Simulation summary

[TASK] As vacancy near the HfO2/In-terminated InAs(001) interface, 5.0 Å into the InAs from interface 1, the upper cation-terminated (001) face of InAs against HfO2, at a site bonded to 4 In (remark: one site in one model; shallow levels aren't counted): stable charge with the Fermi level at the VBM of InAs = 1 e, stable charge with the Fermi level at the CBM of InAs = -1 e